| Compound | System | Theory | Remark | Result |
|---|---|---|---|---|
| H interstitial in an amorphous In-Sn mixed oxide (In:Sn = 5:1 by moles of metal) | realization no. 2 of the 155-atom cell, electron chemical potential at the CBM, atomic reference ½H2 | r²SCAN | a learned potential made the glass; not checked against measurements | ΔEf(q = -1) at the lowest-energy site, with q = -1 limited to the hydride 1.13 eV |
| H interstitial in an amorphous In-Si mixed oxide (In:Si = 14:1 by moles of metal) | realization no. 2 of the 152-atom cell, electron chemical potential at the CBM, atomic reference ½H2 | DD-PBE0 | a learned potential made the glass; not checked against measurements; includes a lasting rearrangement of the glass | minimum formation energy across sites in the -1 charge state (O–H configuration with two electrons trapped nearby) -0.12 eV |
| H interstitial in an amorphous Ga-Zn mixed oxide (Ga:Zn = 1:2 by moles of metal) | realization no. 1 of the 156-atom cell, electron chemical potential at the CBM, atomic reference ½H2 | HISS | a learned potential made the glass; not checked against measurements | defect formation energy at the lowest-energy site, q = +1 -0.14 eV |
| H interstitial in an amorphous In-Sn mixed oxide (In:Sn = 9:1 by moles of metal) | realization no. 4 of the 153-atom cell, electron chemical potential at the CBM, atomic reference ½H2 | HSE | a learned potential made the glass; not checked against measurements | defect formation energy at the lowest-energy site, q = +1 -1.40 eV; ΔEf(q = -1) at the lowest-energy site, with q = -1 limited to the hydride 1.32 eV |
| extra H atom placed interstitially in amorphous In-Ga-Sn-Zn oxide with In:Ga:Sn:Zn = 2:1:1:2 | realization no. 5 of the 145-atom cell, electron chemical potential at the CBM, atomic reference ½H2 | r²SCAN | a learned potential made the glass; not checked against measurements | defect formation energy at the lowest-energy site, q = +1 -1.38 eV; ΔEf(q = -1) at the lowest-energy site, with q = -1 limited to the hydride 1.04 eV; minimum formation energy across sites in the -1 charge state (O–H configuration with two electrons trapped nearby) 0.09 eV |
| an O vacancy in amorphous In-Ga-Zn oxide (In:Ga:Zn = 4:1:1) | 174-atom sample no. 2, Fermi level at the conduction band minimum, against ½O2 | HISS | a learned potential made the glass; not checked against measurements; corrected for the glass's own relaxation | defect formation energy at the lowest-energy site, q = +2 2.64 eV |